Compound  Space group  System  Method  Remark  Result
H scission step SiH<sub>3</sub>OC(CH<sub>3</sub>)(CHC(CH<sub>3</sub>)(O))* → SiH<sub>2</sub>OC(CH<sub>3</sub>)(CHC(CH<sub>3</sub>)(O))* + H* on the (0001) facet of Co  -  -  harmonic transition-state theory on RPBE//rev-vdW-DF2  a lower, chelated state may have been missed; the path may rise further; it probably has a faster way to split; only an estimate, as no saddle converged; further bonds break past the saddle; the reactant is unbound in this method, so this means little  log10 of the forward rate constant in s⁻¹ (200 °C) 10.1; log10 of the forward rate constant in s⁻¹ (300 °C) 10.4; log10 of the forward rate constant in s⁻¹ (400 °C) 10.6
reaction Si2H6* + I* → SiH3SiH2* + HI* on Si-terminated ZrSi2(021) (axes c < a < b)  -  -  harmonic transition-state theory on RPBE//rev-vdW-DF2  a pose with a barely broken bond is lower; the path may rise further; only an estimate, as no saddle converged  log10 of the forward rate constant in s⁻¹ (200 °C, per site at unit coverages) 2.8; log10 of the forward rate constant in s⁻¹ (300 °C, per site at unit coverages) 4.5; log10 of the forward rate constant in s⁻¹ (400 °C, per site at unit coverages) 5.6
β-Ga<sub>2</sub>O<sub>3</sub>  C2/m  manganese dopant on a gallium site, on the Ga site with 6 O neighbours at a mean 2.00 Å, net spin 4 μB at charge 0 and 5 μB at charge -1  HSE06  the host also self-traps holes; such energies were too low in their lab check  vertical emission energy if radiative (hole capture at charge -1) 1.99 eV
Cl_O in the W(110)/a-SiO<sub>2</sub>/W(110) stack with 1.8 excess O per nm²  -  2.2 Å from the electrode's outer plane at interface 1, at a site bonded to 1 Si + 2 W, 8.8×10¹³ per cm²  HSE06  one site in one model; the defect moves or rebonds away from this site; not checked against measurements  formation energy at the electrode's Fermi level (against Cl2 molecules and O2 molecules) 1.54 eV